{"compound": "O11 Sb4 Ta2", "space_group": "P-1, No. 2", "method": "HSE06", "theoretical E_gap [eV]": 3.77}
{"compound": "honeycomb layered Na3SbCo2O6", "system": "spin-parallel state", "method": "r²SCAN", "theoretical E_gap [eV]": 0.00}
{"compound": "tetragonal perovskite strontium tin oxide", "system": "+3% (001) biaxial strain", "expt.": "unstrained SrSnO3 (Pnma): band gap = 4.0 eV (approximate value)", "method": "HSE06", "theoretical E_gap [eV]": 2.95}
{"compound": "La4PtPS2", "space_group": "P2/m", "method": "r²SCAN+D3(BJ)", "theoretical E_gap [eV]": 0.00}
{"compound": "alpha-tellurium(IV) oxide", "system": "uniaxial [001] strain of +2%", "expt.": "unstrained TeO2 (α, P41212): optical gap = 3.75 eV", "method": "TM", "theoretical E_gap [eV]": 3.02}
{"compound": "C16H24Cl2N2O4", "space_group": "P-1, No. 2", "system": "-1% (001) biaxial strain", "method": "r²SCAN+D3(BJ)-ATM", "theoretical E_gap [eV]": 1.82}
{"compound": "WTa2Al8", "space_group": "C2/m", "method": "AM05", "theoretical E_gap [eV]": 0.00}
{"compound": "Bi2 O7 Si2", "space_group": "C2/m, No. 12", "system": "+1% (001) biaxial strain, out-of-plane dimension fixed", "method": "evGW0@r²SCAN", "theoretical E_gap [eV]": 3.95}
{"compound": "As2 S2 Te1", "space_group": "I4/mmm, No. 139", "system": "lattice parameters set to Sb2S2Te values", "method": "r²SCAN", "theoretical E_gap [eV]": 0.00}
{"compound": "Mg3 S4 Se1 Sr3 Te1", "space_group": "C2, No. 5", "method": "DSH", "theoretical E_gap [eV]": 3.15}
{"compound": "TiRuAs", "space_group": "P-62m", "method": "LDA", "theoretical E_gap [eV]": 0.00}
{"compound": "indium(II) sulfide", "space_group": "P-3m1, No. 164", "expt.": "InS (orthorhombic, Pnnm): band gap = 1.9 eV", "method": "revPBE0", "theoretical E_gap [eV]": 2.44}
{"compound": "Ge1 Mg2 N4 Si1", "space_group": "I-42m, No. 121", "method": "HSE06", "theoretical E_gap [eV]": 3.58}
{"compound": "Ca1 Mg1 O10 W4", "space_group": "Amm2, No. 38", "system": "lattice parameters set to CaMgV4O10 values", "method": "HSE06", "theoretical E_gap [eV]": 0.00}
{"compound": "La1 Mn1 N1 Si1", "space_group": "P4/nmm, No. 129", "system": "spins antiparallel between neighbouring (110) planes", "method": "HSE12", "theoretical E_gap [eV]": 0.00}
{"compound": "Be1 Na1 Sb1", "space_group": "P4/nmm, No. 129", "system": "lattice parameters set to NaBeAs values", "method": "PBE0", "theoretical E_gap [eV]": 1.58}
{"compound": "Ag1 Hg1 I1 S1", "space_group": "Pmma, No. 51", "system": "+0.8% (001) biaxial strain", "method": "HSE06", "theoretical E_gap [eV]": 2.32}
{"compound": "Cr8Ru", "space_group": "I4/mmm", "system": "+3% biaxial strain in the (001) plane", "method": "OFR2", "theoretical E_gap [eV]": 0.00}
{"compound": "Co1 Ga1 V2", "space_group": "Immm, No. 71", "system": "+1.12% shear deformation between [001] and [010]", "method": "PBEsol", "theoretical E_gap [eV]": 0.00}
{"compound": "Ag2 F8 Sr1", "space_group": "I422, No. 97", "method": "HSE06", "theoretical E_gap [eV]": 3.77}
{"compound": "beta-tridymite silicon(IV) oxide", "space_group": "P6_3/mmc, No. 194", "system": "+1.5% shear deformation between [11-20] and [0001]", "expt.": "unstrained SiO2 (amorphous, fused silica): band gap = 9.0 eV (298 K)", "method": "B1WC", "theoretical E_gap [eV]": 7.21}
{"compound": "PdNi4Ag", "space_group": "F-43m", "system": "on the lattice of PdCu4Ag", "method": "PBEsol+DMFT", "theoretical E_gap [eV]": 0.00}
{"compound": "As3 Ga1 In4 P2", "space_group": "Imm2, No. 44", "method": "PBEsol", "theoretical E_gap [eV]": 0.00}
{"compound": "Cl1 Cr2 I1 Se2", "space_group": "Pmm2, No. 25", "system": "+2% (001) biaxial strain", "method": "HSE06", "theoretical E_gap [eV]": 0.99}